Computed values

## α-cristobalite SiO2(101) with 4.9 OCH3 per nm², etch step (*O)3Si(OCH3) + HF(g) + HF(g) → (*O)3SiF + CH3OH(g) + HF(g) (HF replacing OCH3, with a second HF as the proton's relay), 1.63 nm² cell
r²SCAN+rVV10 results
barrier ZPE correction (referenced to the adsorbed initial state): 0.01 eV
change in zero-point energy from the separated reactants to the transition state: 0.16 eV
ZPE contribution to E<sub>coads</sub> of both molecules before reaction: 0.15 eV
ZPE correction to the reaction energy (separated reactants → separated products): 0.05 eV

## bare (110)-oriented InAs substrate, etch step CH2F2(g) → CH2F (on 1 As) + F (on 1 In) (CH2F2 breaking its C-F bond), 1.57 nm² cell
r²SCAN+rVV10 results
barrier ZPE correction (referenced to the adsorbed initial state): -0.06 eV
change in zero-point energy from the separated reactants to the transition state: -0.04 eV
vibrational zero-point correction to ΔE<sub>ads</sub> of the unreacted molecule: 0.02 eV
ΔE<sub>ZPE</sub> for forming the product from the separated reactants: -0.03 eV

## bare monoclinic HfO2(-111), reaction InMe3 → InMe2* + Me* (dissociative adsorption), 1.31 nm² cell
r²SCAN+rVV10 results
remark: the saddle may be that of another motion
ZPVE correction to ΔE‡ referenced to the adsorbed reactants: -0.03 eV
ZPE(TS) − ZPE(separated reactants): -0.01 eV

## hydroxylated α-Al<sub>2</sub>O<sub>3</sub>(0001) surface with 15.3 nm⁻² of bridging OH, reaction O-H* + O-Al(OMe)2* → (O)2Al(OMe)* + MeOH (later ligand exchange; following O-H* + Al(OMe)3 → O-Al(OMe)2* + MeOH; the grafted Al is bonded to one O and two OH of the surface), 1.37 nm² cell
r²SCAN+rVV10 results
zero-point correction to the activation barrier: -0.10 eV
zero-point energy correction to ΔE, products separated: -0.05 eV

## Ge(110), with one H on each top Ge atom, etch step Br2(g) → Br (on a further H) + Br (on the site's own Ge and its neighbour Ge), with the surface's Ge-Ge (the named bond) and Ge-Ge and Ge-H parted, which frees HBr (the first reaction of Br2 near the Ge-Ge back bond of (*Ge)(*GeH)GeBr2; once the site has reacted with 1 HBr), 1.36 nm² cell
r²SCAN+rVV10 results
ZPE correction to E<sub>a</sub> (from the adsorbed state): -0.01 eV
zero-point vibrational energy correction to the TS energy, with separated reactants as the zero of energy: 0.00 eV
change in zero-point energy on adsorption, before reaction: 0.01 eV
reaction ZPE change, ΔZPE_rxn (product minus separated reactants): 0.02 eV

## Si(111), with one H on each top Si atom, etch step (*Si)GeF3 → *SiF + GeF2(g) (GeF2 leaving), 1.15 nm² cell
r²SCAN+rVV10 results
zero-point correction to the activation barrier: -0.04 eV
zero-point energy correction to ΔE<sub>rxn</sub>, products separated: -0.04 eV

## clean GaAs(110), strained by +1.5% in its plane, reaction PH3(g) → PH2* + H* (dissociative adsorption; PH2 goes to the Ga atom and H to the As atom) at two bonded surface atoms (bare Ga and bare As), 1.39 nm² cell
r²SCAN+rVV10 results
zero-point vibrational contribution to the activation energy out of the adsorbed precursor state: -0.11 eV
ZPE correction to the apparent activation barrier, measured from the separated reactants: -0.04 eV
zero-point vibrational contribution to ΔE<sub>ads</sub> in the pre-reaction state: 0.07 eV
difference in zero-point energy between the product and the separated reactants (product minus reactants): 0.03 eV